Calculated properties

Hf(HCl)(NH)Cl₂ on Hf/N-terminated HfN(100) was studied in rev-vdW-DF2, where its nearest-neighbour Hf_ads–N_surf distance equals 2.11 angstrom, its d_min(Hf_ads-Hf_surf) equals 3.03 angstrom, its nearest-neighbour Cl_ads–Hf_surf distance equals 2.69 angstrom, its nearest-neighbour N_ads–Hf_surf distance equals 2.16 angstrom, its longest intra-adsorbate Hf-Cl bond length equals 2.91 angstrom and its d(Cl–H) in the adsorbate equals 1.37 angstrom.
Within rev-vdW-DF2, Hf(NEtMe)4 adsorbed on bare TiN(100) (associative (non-dissociative) adsorption at 0.56 nm⁻²) is found to have a shortest interfacial Hf-N bond, adsorbate Hf to substrate N of 2.31 angstrom.